Computed values

r²SCAN+rVV10 run on cubic cesium tin trichloride finished: mean Bader charge on cesium atoms = 0.90 e, mean Bader charge on tin atoms = 1.33 e, mean Bader charge on chlorine atoms = -0.74 e
r²SCAN run on La2Pd5Pt (Pbam) finished: mean Bader charge on lanthanum atoms = 1.50 e, mean Bader charge on palladium atoms = -0.44 e, mean Bader charge on platinum atoms = -0.80 e